V₈Pt, (101)-cut slab, ≈11-Å-thick layer, film plane {310} in the underlying cubic frame, outermost V exchanged for Nb | HSE06 hybrid DFT | theoretical energy gap: 0.00 eV
Ti₂Te₃ (space group C2/m), (100) facet, film thickness 6.0 Å | HISS | theoretical energy gap: 0.60 eV
Ta₃C₂ (space group R3̄m), (112̄0) facet, film thickness 6.2 Å | HSE06 hybrid DFT | theoretical energy gap: 0.00 eV
MgZn₃O₄, (100)-cut slab, film thickness ~11 Å | r2SCAN meta-GGA | theoretical energy gap: 1.71 eV
TiRh₂ (space group Pnma), (100) facet, film thickness 10.5 Å | DFT-LDA | theoretical energy gap: 0.00 eV
LaAuAs (space group P6₃/mmc) | DFT (PBEsol) | theoretical energy gap: 0.00 eV
Sr₄SbBr₅ (space group C2/m), (010) facet, film thickness 4.6 Å | HSE06 hybrid DFT | theoretical energy gap: 2.17 eV
Zr₆MoRh (space group I4/mmm) | HSE06 hybrid DFT | theoretical energy gap: 0.00 eV
CoVO4 (space group Cmcm), (110) surface, 13.5 Å film | r²SCAN+rVV10 (remark: doubtful: the run may have ended in a false, metastable or unconverged electronic or spin state) | theoretical energy gap: 0.00 eV
PtCoCu₂Al₄ (space group I4/mmm) | HSE06 hybrid DFT | theoretical energy gap: 0.00 eV
Ta₃As (space group I4̄), (100) facet, film thickness 12.9 Å | HSE06 hybrid DFT | theoretical energy gap: 0.00 eV
W₅Al₆ (space group Cmmm) | r2SCAN meta-GGA | theoretical energy gap: 0.00 eV
Co₂Ag₂Cu (space group C2/m), (001) facet, film thickness 16.6 Å | HSE06 hybrid DFT | theoretical energy gap: 0.00 eV
Al₃PAs₂ (space group Imm2), (010) facet, film thickness 6.0 Å | TPSS | theoretical energy gap: 0.52 eV
Ta₂WGe₃Si₃ (space group C2), (001) facet, film thickness 6.6 Å | optB88-vdW | theoretical energy gap: 0.00 eV
Sc₆Au₅Ga (space group Cmmm), (010) facet, film thickness 14.3 Å | optB88-vdW | theoretical energy gap: 0.00 eV